Crystal  Space group  Case  Functional  Result
Cs2SrCdBr6  P-3m1, #164  -  r²SCAN+rVV10  ω_max(Γ) without LO-TO splitting 195 1/cm; strongest Raman mode frequency 154 1/cm; Raman scattering efficiency of the strongest peak above 50 cm⁻¹ 187.4 10⁻⁹ per cm and steradian; total Raman efficiency S_tot for shifts above 50 cm⁻¹ without LO lines 341.3 10⁻⁹ per cm and steradian; integrated intensity of the strongest Raman peak relative to the total above 50 cm⁻¹ (LO modes excluded) 55 %
KSbCl2F2  P21/m  -  r²SCAN  ω_max(Γ) without LO-TO splitting 535 1/cm; wavenumber of the most intense Raman band in the 120–400 cm⁻¹ region 238 1/cm; Raman efficiency of the most intense line between 120 and 400 cm⁻¹ 312.9 10⁻⁹ per cm and steradian; total Raman scattering efficiency in the 120–400 cm⁻¹ range (excluding LO modes) 651.2 10⁻⁹ per cm and steradian; area of the dominant Raman band in the 120–400 cm⁻¹ window normalised to the whole-spectrum area 26 %
cation-ordered rock-salt Li3NbO4  -  -  r²SCAN+rVV10  ω_max(Γ) without LO-TO splitting 831 1/cm; Raman efficiency of the most intense line between 120 and 400 cm⁻¹ 65.8 10⁻⁹ per cm and steradian; total Raman scattering efficiency in the 120–400 cm⁻¹ range (excluding LO modes) 253.7 10⁻⁹ per cm and steradian; area of the dominant Raman band in the 120–400 cm⁻¹ window normalised to the whole-spectrum area 10 %
SrNi2Ga5  Immm, #71  -  r²SCAN  ω_max(Γ) without LO-TO splitting 316 1/cm; frequency of the lowest-lying optical mode 49 1/cm; frequency ω for in-phase motion of strontium and its periodic copies 114 1/cm
K3LiFeH6  R-3m, #166  -  r²SCAN  ω_max(Γ) without LO-TO splitting 1434 1/cm; frequency of the lowest-lying optical mode 44 1/cm; frequency ω for in-phase motion of hydrogen and its periodic copies 992 1/cm
Sn(BF4)F  P-1, #2  -  r²SCAN  ω_max(Γ) without LO-TO splitting 1114 1/cm; wavenumber of the most intense Raman band in the 120–400 cm⁻¹ region 384 1/cm; Raman efficiency of the most intense line between 120 and 400 cm⁻¹ 28.4 10⁻⁹ per cm and steradian; total Raman scattering efficiency in the 120–400 cm⁻¹ range (excluding LO modes) 65.5 10⁻⁹ per cm and steradian; area of the dominant Raman band in the 120–400 cm⁻¹ window normalised to the whole-spectrum area 18 %
LiMgBr3  R-3, #148  -  r²SCAN+rVV10  ω_max(Γ) without LO-TO splitting 309 1/cm; wavenumber of the most intense Raman band in the 120–400 cm⁻¹ region 148 1/cm; Raman efficiency of the most intense line between 120 and 400 cm⁻¹ 63.8 10⁻⁹ per cm and steradian; total Raman scattering efficiency in the 120–400 cm⁻¹ range (excluding LO modes) 69.7 10⁻⁹ per cm and steradian; area of the dominant Raman band in the 120–400 cm⁻¹ window normalised to the whole-spectrum area 75 %
In2(C2O4)(SeO3)2·4H2O  P-1  -  r²SCAN+rVV10  ω_max(Γ) without LO-TO splitting 3709 1/cm; wavenumber of the most intense Raman band in the 700–1400 cm⁻¹ region 860 1/cm; Raman efficiency of the most intense line between 700 and 1400 cm⁻¹ 77.4 10⁻⁹ per cm and steradian; total Raman scattering efficiency in the 700–1400 cm⁻¹ range (excluding LO modes) 152.7 10⁻⁹ per cm and steradian; area of the dominant Raman band in the 700–1400 cm⁻¹ window normalised to the whole-spectrum area 12 %
K6(B3O6)(N3)3  R32  -  r²SCAN  ω_max(Γ) without LO-TO splitting 2159 1/cm
Tl2WO4  C2, #5  -  r²SCAN  ω_max(Γ) without LO-TO splitting 931 1/cm; wavenumber of the most intense Raman band in the 120–400 cm⁻¹ region 304 1/cm; Raman efficiency of the most intense line between 120 and 400 cm⁻¹ 93.8 10⁻⁹ per cm and steradian; total Raman scattering efficiency in the 120–400 cm⁻¹ range (excluding LO modes) 388.2 10⁻⁹ per cm and steradian; area of the dominant Raman band in the 120–400 cm⁻¹ window normalised to the whole-spectrum area 10 %
Ti2BeSi  Amm2, #38  -  r²SCAN  ω_max(Γ) without LO-TO splitting 635 1/cm; frequency of the lowest-lying optical mode 226 1/cm; root-mean-square vibrational frequency 354 1/cm
Li9Y  R-3m, #166  -  r²SCAN  ω_max(Γ) without LO-TO splitting 318 1/cm; frequency of the lowest-lying optical mode 30 1/cm; frequency ω for in-phase motion of yttrium and its periodic copies 54 1/cm
MgCN2  R-3m, #166  -  r²SCAN  ω_max(Γ) without LO-TO splitting 2140 1/cm; wavenumber of the most intense Raman band in the 120–400 cm⁻¹ region 260 1/cm; Raman efficiency of the most intense line between 120 and 400 cm⁻¹ 89.4 10⁻⁹ per cm and steradian; total Raman scattering efficiency in the 120–400 cm⁻¹ range (excluding LO modes) 89.4 10⁻⁹ per cm and steradian; area of the dominant Raman band in the 120–400 cm⁻¹ window normalised to the whole-spectrum area 30 %
K2CN2  C2/m, #12  -  r²SCAN  ω_max(Γ) without LO-TO splitting 2012 1/cm; wavenumber of the most intense Raman band in the 700–1400 cm⁻¹ region 1270 1/cm; Raman efficiency of the most intense line between 700 and 1400 cm⁻¹ 57.0 10⁻⁹ per cm and steradian; total Raman scattering efficiency in the 700–1400 cm⁻¹ range (excluding LO modes) 57.0 10⁻⁹ per cm and steradian; area of the dominant Raman band in the 700–1400 cm⁻¹ window normalised to the whole-spectrum area 14 %
KNi4As2  R-3m, #166  -  r²SCAN  ω_max(Γ) without LO-TO splitting 282 1/cm; frequency of the lowest-lying optical mode 80 1/cm; potassium vibration frequency with the remaining atoms frozen 114 1/cm
Li2IrTl  F-43m  -  r²SCAN  ω_max(Γ) without LO-TO splitting 361 1/cm; frequency of the lowest-lying optical mode 124 1/cm; root-mean-square vibrational frequency 233 1/cm
K2Al2Sb2O7  P-3m1, #164  -  r²SCAN  ω_max(Γ) without LO-TO splitting 1000 1/cm; wavenumber of the most intense Raman band in the 120–400 cm⁻¹ region 228 1/cm; Raman efficiency of the most intense line between 120 and 400 cm⁻¹ 34.0 10⁻⁹ per cm and steradian; total Raman scattering efficiency in the 120–400 cm⁻¹ range (excluding LO modes) 86.3 10⁻⁹ per cm and steradian; area of the dominant Raman band in the 120–400 cm⁻¹ window normalised to the whole-spectrum area 10 %
TlSb(AsO4)2  P-3, #147  -  r²SCAN  ω_max(Γ) without LO-TO splitting 966 1/cm; wavenumber of the most intense Raman band in the 700–1400 cm⁻¹ region 966 1/cm; Raman efficiency of the most intense line between 700 and 1400 cm⁻¹ 173.3 10⁻⁹ per cm and steradian; total Raman scattering efficiency in the 700–1400 cm⁻¹ range (excluding LO modes) 224.4 10⁻⁹ per cm and steradian; area of the dominant Raman band in the 700–1400 cm⁻¹ window normalised to the whole-spectrum area 18 %
NbOCl3·H2O  P2_1/m, #11  -  r²SCAN  ω_max(Γ) without LO-TO splitting 3634 1/cm; Raman efficiency of the most intense line between 700 and 1400 cm⁻¹ 0.0 10⁻⁹ per cm and steradian; total Raman scattering efficiency in the 700–1400 cm⁻¹ range (excluding LO modes) 0.0 10⁻⁹ per cm and steradian
SrNbO3F  Cmc2_1, #36  window: 120 400  GGA-PBEsol  ω_max(Γ) without LO-TO splitting 870 1/cm
Li2ScAl  Fm-3m, #225  -  r²SCAN  ω_max(Γ) without LO-TO splitting 420 1/cm; frequency of the lowest-lying optical mode 216 1/cm; root-mean-square vibrational frequency 308 1/cm
CsIn(SeO3)2  R-3m, #166  -  r²SCAN+rVV10  ω_max(Γ) without LO-TO splitting 825 1/cm; Raman efficiency of the most intense line between 120 and 400 cm⁻¹ 36.7 10⁻⁹ per cm and steradian; total Raman scattering efficiency in the 120–400 cm⁻¹ range (excluding LO modes) 69.6 10⁻⁹ per cm and steradian; area of the dominant Raman band in the 120–400 cm⁻¹ window normalised to the whole-spectrum area 10 %
Y3Al4C5  P63/mmc  -  r²SCAN  ω_max(Γ) without LO-TO splitting 601 1/cm; frequency of the lowest-lying optical mode 52 1/cm; root-mean-square vibrational frequency 387 1/cm
LaTh4Ni4  Immm, #71  -  r²SCAN  ω_max(Γ) without LO-TO splitting 168 1/cm; frequency of the lowest-lying optical mode 22 1/cm; frequency ω for in-phase motion of lanthanum and its periodic copies 56 1/cm